Ti2InC (P63/mmc), +2.25% uniaxial strain along [11-20] by PBEsol -> unit-cell parameter c 13.97 Å, crystallographic density D_x 6.210 g/cm3, avg. NN distance r_NN 2.325 Å, min. Ti–1NN distance 2.100 Å, longest Ti bond length in the first coordination shell 2.127 Å, strain averaged over the two transverse directions -0.422 %; vs lab value: unstrained Ti2InC (MAX phase, P63/mmc): a = 3.13, c = 14.06 Å; unstrained Ti2InC (P63/mmc): density 6.2 g/cm³ (theoretical density from lattice parameters)
RuNiGe4 (R-3m, rhombohedral), uniaxial [11-20] strain of +2% by PBEsol -> unit-cell parameter c 19.99 Å, crystallographic density D_x 7.795 g/cm3, avg. NN distance r_NN 2.462 Å, min. Ni–1NN distance 2.443 Å, longest Ni bond length in the first coordination shell 2.495 Å, strain averaged over the two transverse directions -0.824 %
NbP (I41md, tetragonal), -2.4% (100) biaxial strain by PBEsol -> unit-cell parameter c 11.02 Å, crystallographic density D_x 6.802 g/cm3, avg. NN distance r_NN 2.494 Å, min. Nb–1NN distance 2.481 Å, longest Nb bond length in the first coordination shell 2.509 Å, ε_⊥ (normal to the (100) plane) 2.131 %; vs lab value: unstrained NbP (tetragonal, I41md): density 6.5 g/cm³ (298 K); unstrained NbP (β, NbAs type, I41md): a = 3.334, c = 11.378 Å
SnPb3 (P-4m2) by PBE (remark: doubtful) -> unit-cell parameter c 6.902 Å
Cu3Sn (P63/mmc, hexagonal), uniaxial [1-100] strain of +1.5% by r2SCAN (remark: doubtful: the k-mesh, or the interpolation on it, may be too coarse) -> unit-cell parameter c 4.231 Å
Ge13Si (R3m, rhombohedral), -3% (10-10) biaxial strain by r2SCAN -> unit-cell parameter c 66.47 Å, crystallographic density D_x 5.346 g/cm3, avg. NN distance r_NN 2.394 Å, min. Si–1NN distance 2.352 Å, longest Si bond length in the first coordination shell 2.425 Å, ε_⊥ (normal to the (10-10) plane) 1.455 %
SnSi5C6 (P3m1), -1.2% biaxial strain in the (10-10) plane by PBEsol -> unit-cell parameter c 15.42 Å, crystallographic density D_x 4.149 g/cm3, avg. NN distance r_NN 1.885 Å, min. Sn–1NN distance 2.036 Å, longest Sn bond length in the first coordination shell 2.162 Å, ε_⊥ (normal to the (10-10) plane) 0.485 %
TiNbO4 (I-4m2), +0.75% uniaxial strain along [100] by PBE -> unit-cell parameter c 9.749 Å, crystallographic density D_x 4.506 g/cm3, avg. NN distance r_NN 2.005 Å, min. Nb–1NN distance 2.000 Å, longest Nb bond length in the first coordination shell 2.042 Å, strain averaged over the two transverse directions -0.311 %
NaLiTa2O6 (R3, rhombohedral), -3% (10-10) biaxial strain by PBE -> unit-cell parameter c 13.48 Å, crystallographic density D_x 7.234 g/cm3, avg. NN distance r_NN 1.977 Å, min. Li–1NN distance 2.097 Å, longest Li bond length in the first coordination shell 2.345 Å, ε_⊥ (normal to the (10-10) plane) 1.815 %
LaYAl2O6 (I-42m, tetragonal), +2% (100) biaxial strain by PBEsol -> unit-cell parameter c 7.689 Å, crystallographic density D_x 5.859 g/cm3, avg. NN distance r_NN 2.008 Å, min. O–1NN distance 1.898 Å, longest O bond length in the first coordination shell 1.925 Å, ε_⊥ (normal to the (100) plane) -1.234 %
NiPb3P4 (I-42m), -2% biaxial strain in the (100) plane by PBE -> unit-cell parameter c 11.67 Å, crystallographic density D_x 6.493 g/cm3, avg. NN distance r_NN 2.376 Å, min. Pb–1NN distance 2.693 Å, longest Pb bond length in the first coordination shell 2.728 Å, ε_⊥ (normal to the (100) plane) 2.422 %
Ti2CS2 (I4/mmm, tetragonal), +1% (001) biaxial strain by PBE+D3(BJ) (remark: doubtful) -> unit-cell parameter c 10.00 Å
tetragonal PbTiO3 (P4mm), +2.4% biaxial strain in the (100) plane by PBEsol -> unit-cell parameter c 4.287 Å, crystallographic density D_x 7.761 g/cm3, avg. NN distance r_NN 1.994 Å, min. Ti–1NN distance 1.760 Å, longest Ti bond length in the first coordination shell 2.017 Å, ε_⊥ (normal to the (100) plane) -1.649 %; vs lab value: unstrained PbTiO3 (P4mm): density 7.9 g/cm³ (single crystal); unstrained PbTiO3 (tetragonal, P4mm): a = 3.897, c = 4.144 Å
Cu2GaAlTe4 (I-4, tetragonal), uniaxial [100] strain of +1.2% by PBE -> unit-cell parameter c 12.09 Å, crystallographic density D_x 5.381 g/cm3, avg. NN distance r_NN 2.621 Å, min. Cu–1NN distance 2.602 Å, longest Cu bond length in the first coordination shell 2.604 Å, strain averaged over the two transverse directions -0.418 %
InBAsSb (Pmm2), +1% biaxial strain in the (001) plane by PBEsol (remark: doubtful) -> unit-cell parameter c 6.319 Å, ε_⊥ (normal to the (001) plane) -1.561 %
WSiC2 (P63mc, hexagonal), -3.6% (10-10) biaxial strain by PBE -> unit-cell parameter c 10.88 Å, crystallographic density D_x 8.677 g/cm3, avg. NN distance r_NN 1.903 Å, min. Si–1NN distance 1.857 Å, longest Si bond length in the first coordination shell 1.901 Å, ε_⊥ (normal to the (10-10) plane) 3.064 %